C at the (20-21)[1-210] symmetric tilt grain boundary in hcp Ru (1.39 solute atoms per nm²) was studied in r2SCAN (remark: this method missed its lab check), where its segregation energy at the most favorable segregation site, referenced to the lowest-energy bulk Ru site (negative means segregation is favorable) equals -1.26 eV.